First-principles data

crystal & functional & valence band offset E$_v$(YAl$_{0.5}$In$_{0.5}$O$_3$) − E$_v$(Sr$_{0.5}$Pb$_{0.5}$TiO$_3$) [eV] & calculated band gap E$_g$ of YAl$_{0.5}$In$_{0.5}$O$_3$ [eV] & calculated band gap E$_g$ of Sr$_{0.5}$Pb$_{0.5}$TiO$_3$ [eV] \\
\hline
YAl$_{0.5}$In$_{0.5}$O$_3$–Sr$_{0.5}$Pb$_{0.5}$TiO$_3$ heterointerface, (001) orientation, at the in-plane lattice constant of SrTiO$_3$ & a dielectric-dependent hybrid with spin–orbit coupling & -1.421 & 6.376 & 2.535 \\